{"formula": "CoAu3Ta4", "sg": "No. 164", "xc": "r2SCAN meta-GGA", "crystallographic density D_x [g/cm³]": 15.04, "mean nearest-neighbor separation [Å]": 2.609, "unit-cell edge length a [Å]": 3.837, "lattice parameter c [Å]": 11.90, "mean first-shell distance ⟨R⟩ for the Ta site [Å]": 2.751}
{"formula": "Sc5MnPd4", "sg": "P4/mmm", "case": "spins alternating (100) planes", "xc": "DFT (PBEsol)", "crystallographic density D_x [g/cm³]": 6.893, "mean nearest-neighbor separation [Å]": 2.786}
{"formula": "CaCuZn2Se4", "sg": "No. 121", "xc": "r2SCAN meta-GGA", "crystallographic density D_x [g/cm³]": 4.581, "mean nearest-neighbor separation [Å]": 2.479, "unit-cell edge length a [Å]": 5.766, "lattice parameter c [Å]": 12.00, "average nearest-neighbor distance at the 4-coordinate Ca site [Å]": 2.815}
{"formula": "Ti4NbW3Cu4", "sg": "No. 25", "xc": "r2SCAN meta-GGA", "crystallographic density D_x [g/cm³]": 10.20, "mean nearest-neighbor separation [Å]": 2.641}
{"formula": "Au2SnTe3", "sg": "No. 36", "xc": "r2SCAN meta-GGA", "crystallographic density D_x [g/cm³]": 7.613, "mean nearest-neighbor separation [Å]": 2.735, "unit-cell edge length a [Å]": 13.48, "cell length b [Å]": 7.794, "lattice parameter c [Å]": 7.437, "average nearest-neighbor distance at the 4-coordinate Au site [Å]": 2.734}
{"formula": "LaSiTe3", "sg": "No. 162", "xc": "HSE06+D3", "crystallographic density D_x [g/cm³]": 4.900, "mean nearest-neighbor separation [Å]": 2.623, "unit-cell edge length a [Å]": 7.571, "lattice parameter c [Å]": 7.506, "average nearest-neighbor distance at the 6-coordinate La site [Å]": 3.251}
{"formula": "Sr2Bi2Se7", "sg": "No. 74", "xc": "r2SCAN meta-GGA", "crystallographic density D_x [g/cm³]": 5.616, "mean nearest-neighbor separation [Å]": 2.889, "unit-cell edge length a [Å]": 11.03, "cell length b [Å]": 11.25, "lattice parameter c [Å]": 10.92, "mean first-shell distance ⟨R⟩ for the Se site [Å]": 2.816}
{"formula": "GaB2As3", "sg": "No. 186", "xc": "r2SCAN meta-GGA", "crystallographic density D_x [g/cm³]": 5.298, "mean nearest-neighbor separation [Å]": 2.139, "unit-cell edge length a [Å]": 3.564, "lattice parameter c [Å]": 18.01, "average nearest-neighbor distance at the 4-coordinate Ga site [Å]": 2.342}
{"formula": "rutile NiF2", "sg": "No. 136", "xc": "DFT (PBEsol)", "remark": "not the ground state", "crystallographic density D_x [g/cm³]": 4.877, "mean nearest-neighbor separation [Å]": 1.990, "unit-cell edge length a [Å]": 4.626, "lattice parameter c [Å]": 3.077, "average nearest-neighbor distance at the 6-coordinate Ni site [Å]": 1.998, "experiment": "density = 4.814 g/cm³ (298 K, X-ray lattice constants), a = 4.65, c = 3.08 Å (rutile)"}
{"formula": "RbK4AgAs2", "sg": "No. 166", "xc": "HSE06 hybrid DFT", "crystallographic density D_x [g/cm³]": 3.093, "mean nearest-neighbor separation [Å]": 3.120, "unit-cell edge length a [Å]": 5.770, "lattice parameter c [Å]": 27.91, "average nearest-neighbor distance at the 2-coordinate Ag site [Å]": 2.523}
{"formula": "Pd2MnGa", "sg": "No. 225", "xc": "DFT (PBEsol)", "crystallographic density D_x [g/cm³]": 9.855, "mean nearest-neighbor separation [Å]": 2.643, "unit-cell edge length a [Å]": 6.104, "average nearest-neighbor distance at the 8-coordinate Pd site [Å]": 2.643, "experiment": "a = 6.18 Å (L2_1)"}
{"formula": "MgHg3SeSTe2", "sg": "Cm", "xc": "HSE06 hybrid DFT", "crystallographic density D_x [g/cm³]": 6.752, "mean nearest-neighbor separation [Å]": 2.638, "cell length b [Å]": 4.436, "lattice parameter c [Å]": 7.639, "angle β between the conventional lattice vectors a and c [°]": 100.7, "average nearest-neighbor distance at the 4-coordinate Hg site [Å]": 2.745}